DFT results

1. Fe13Co2 [C2/m], (010) surface: RPBE H adsorption energy (RPBE) -0.55 eV, *CH₃ adsorption energy ΔE from RPBE 0.63 eV, RPBE adsorption energy of H relative to that of CH₃ -1.18 eV